Calculations on RbSO4F (space group P-1, #2) with DFT-HSE06 yield a theoretical VBM–CBM gap of 5.20 eV.

With DFT-HSE06, we obtain for Hf(SO4)2·4H2O (space group Fddd, #70) a theoretical VBM–CBM gap of 6.66 eV.

With DFT-HSE06, we obtain for Pt2KSe3 (space group R-3m, #166) a theoretical VBM–CBM gap of 1.57 eV.

With HSE06 with spin-orbit coupling, we obtain for MgCdSi2As4 (space group P2221) a theoretical VBM–CBM gap of 1.70 eV.

Calculations on Li4CaSn4Te7 (space group P3m1) with DFT-HSE06 yield a theoretical VBM–CBM gap of 0.72 eV.

With DFT-r2SCAN, we obtain for KHgScTe3 (space group Cmcm) a theoretical VBM–CBM gap of 1.03 eV.

With DFT-HSE06, we obtain for Li3NaS2 (space group Pmc21, #26) a theoretical VBM–CBM gap of 4.67 eV.

Calculations on KF3 (space group R-3m, #166) with DFT-HSE06 yield a theoretical VBM–CBM gap of 4.30 eV.